formula & symmetry & case & functional & result \\
\hline
Ta-W compound Ta$_{2}$W$_{3}$ & R$\bar{3}$m, #166 & uniaxially strained by -4.5% along [0001], zero transverse strain & DFT-r2SCAN & average DOS within approximately ±0.2 eV of the Fermi level 0.489 states/eV per atom; E$_{strained}$ − E$_{unstrained}$ 48.98 meV atom⁻¹; axial stress under uniaxial loading (tensile positive) -22.85 GPa \\
palladium silver phosphide (Pd$_{5}$AgP) & P4/mmm, #123 & - & DFT-PBEsol & average DOS within approximately ±0.2 eV of the Fermi level 0.478 states/eV per atom \\
Fe-Co-Pt compound FeCo$_{3}$Pt$_{3}$ & Cm, #8 & - & DFT-r2SCAN & average DOS within approximately ±0.2 eV of the Fermi level 0.756 states/eV per atom; spin polarisation near the Fermi level -60.59 %; maximum site-projected spin moment 3.125 Bohr magnetons \\
Au-Sn compound AuSn & Pm$\bar{3}$m, #221 & - & WC & average DOS within approximately ±0.2 eV of the Fermi level 0.417 states/eV per atom; ΔE (vs. P4/mmm phase) -2.88 meV atom⁻¹ \\
silver selenide (Ag$_{2}$Se$_{3}$) & Immm, #71 & in the Ag$_{2}$Te$_{3}$ lattice & r2SCAN+SOC & average DOS within approximately ±0.2 eV of the Fermi level 0.601 states/eV per atom \\
Sn$_{3}$Se$_{4}$Te$_{2}$ & P3m1, #156 & - & DFT (LDA) & average DOS within approximately ±0.2 eV of the Fermi level 0.499 states/eV per atom \\
hafnium magnesium carbide (Hf$_{2}$Mg$_{2}$C) & R$\bar{3}$m, #166 & in the Hf$_{2}$In$_{2}$C lattice & DFT-PBEsol & average DOS within approximately ±0.2 eV of the Fermi level 0.433 states/eV per atom \\
In-Bi compound InBi & P4/mmm, #123 & at 2 GPa & BLYP & average DOS within approximately ±0.2 eV of the Fermi level 0.569 states/eV per atom \\
TiTaNb & P3m1 & - & MS1 & average DOS within approximately ±0.2 eV of the Fermi level 1.375 states/eV per atom; Fermi-surface average of v$_{F}$ 2.979 10⁵ m/s \\
ZrNiSi3 & Cmmm & at 6 GPa & DFT-PBEsol & average DOS within approximately ±0.2 eV of the Fermi level 0.208 states/eV per atom \\
hafnium tantalum tin selenide (HfTaSnSe$_{6}$) & Cm, #8 & at 4.5 GPa & rev-vdW-DF2 & average DOS within approximately ±0.2 eV of the Fermi level 0.253 states/eV per atom \\
Co-Ni-Cu compound CoNiCu$_{2}$ & P$\bar{6}$m2, #187 & - & SOGGA & average DOS within approximately ±0.2 eV of the Fermi level 0.950 states/eV per atom; spin polarisation near the Fermi level -49.50 %; maximum site-projected spin moment 1.593 Bohr magnetons \\
magnesium aluminum silicide (Mg$_{2}$AlSi$_{2}$) & Immm, #71 & ε_[010] = +0.8%, uniaxial & DFT-r2SCAN & average DOS within approximately ±0.2 eV of the Fermi level 0.314 states/eV per atom; E$_{strained}$ − E$_{unstrained}$ 0.733 meV atom⁻¹; axial stress under uniaxial loading (tensile positive) 1.474 GPa \\
Pt-Ni-Pb compound Pt$_{2}$Ni$_{3}$Pb$_{4}$ & P3m1, #156 & at 9 GPa & DFT-PBEsol & average DOS within approximately ±0.2 eV of the Fermi level 0.477 states/eV per atom \\
Nb8Re & I4/mmm & at 8 GPa & DFT-r2SCAN & average DOS within approximately ±0.2 eV of the Fermi level 1.034 states/eV per atom \\
V-Co-Pt compound VCo$_{2}$Pt & P4/mmm, #123 & - & DFT-PBEsol & average DOS within approximately ±0.2 eV of the Fermi level 0.632 states/eV per atom; Fermi-surface average of v$_{F}$ 2.799 10⁵ m/s; spin polarisation near the Fermi level -27.54 %; modulus of rigidity (Hill average) 161.4 GPa; E$_{VRH}$ 401.5 GPa; stiffness matrix element C11 424.6 GPa \\
Zr-Ir-Ga compound ZrIrGa$_{5}$ & P4/mmm, #123 & - & v2-sregTM & average DOS within approximately ±0.2 eV of the Fermi level 0.373 states/eV per atom \\
CuN2 & R-3m & on the lattice of CuO2 & r2SCAN+D3(BJ) & average DOS within approximately ±0.2 eV of the Fermi level 0.460 states/eV per atom; Fermi-surface average of v$_{F}$ 3.840 10⁵ m/s \\
Au-Ag-Ga compound Au$_{4}$AgGa & Cmmm, #65 & - & GAM & average DOS within approximately ±0.2 eV of the Fermi level 0.286 states/eV per atom \\
PtAuAg2 & R-3m & - & AM05 & average DOS within approximately ±0.2 eV of the Fermi level 0.345 states/eV per atom; Fermi-surface average of v$_{F}$ 9.538 10⁵ m/s \\
Co-Al compound CoAl$_{8}$ & I4/mmm, #139 & - & BEEF-vdW & average DOS within approximately ±0.2 eV of the Fermi level 0.549 states/eV per atom \\
Y$_{4}$AuAsSe$_{2}$ & P2/m, #10 & ε_[010] = +1.6%, uniaxial & DFT (LDA) & average DOS within approximately ±0.2 eV of the Fermi level 0.576 states/eV per atom \\
Mo-Co compound MoCo & Pm$\bar{3}$m, #221 & in the TiCo lattice & MGGAC & average DOS within approximately ±0.2 eV of the Fermi level 0.772 states/eV per atom; Fermi-surface average of v$_{F}$ 5.198 10⁵ m/s; spin polarisation near the Fermi level 16.69 %; maximum site-projected spin moment 1.839 Bohr magnetons \\
ScBiS2 & C2/c & - & AM05 & average DOS within approximately ±0.2 eV of the Fermi level 0.134 states/eV per atom \\